First-principles data

LAK ΔSCF on r2SCAN geometries gives an O atom (neighbours Ga at 1.93 Å (which has 4 O), Ga at 1.96 Å (4 O), Ga at 2.00 Å (5 O); 1.98 Å from the defect) at an O vacancy (charge +2; the missing O was bonded to 3 Ga; nearest metals Ga at 1.8 Å, Ga at 2.0 Å, Ga at 2.3 Å, Ga at 2.5 Å and Ga at 3.2 Å) in amorphous In-Ga-O with In:Ga = 1:5 (remark: not checked against measurements; a learned potential made the glass; includes a lasting rearrangement of the glass; without the cell's charged background, about 0.2 eV higher per unit of positive charge) a core-level O 1s binding-energy shift (relative to its element's mean in the defect-free film) of 0.40 eV.
HSE06 ΔSCF on r2SCAN geometries predicts that an O atom (neighbours Ga at 1.91 Å (which has 4 O), In at 2.08 Å (4 O), In at 2.22 Å (5 O), In at 2.38 Å (6 O); 2.84 Å from the defect) at an O vacancy holding one H (charge +1; as H on metal; the missing O was bonded to 4 In; nearest metals In at 2.1 Å, In at 2.2 Å, In at 2.6 Å, In at 2.6 Å and In at 3.7 Å) in amorphous In-Ga-Zn oxide (In:Ga:Zn = 3:1:1) (remark: not checked against measurements; a learned potential made the glass; without the cell's charged background, about 0.2 eV higher per unit of positive charge) has a core-level O 1s binding-energy shift (relative to its element's mean in the defect-free film) of 0.88 eV.